Within r²SCAN+rVV10, zirconium molybdate (ZrMo2O8) in C2/m is found to have a formation energy from the elements of -2.55 eV atom⁻¹.

Co4Ni3 in R3 was studied in r²SCAN+rVV10, where its formation energy from the elements equals 0.00 eV atom⁻¹.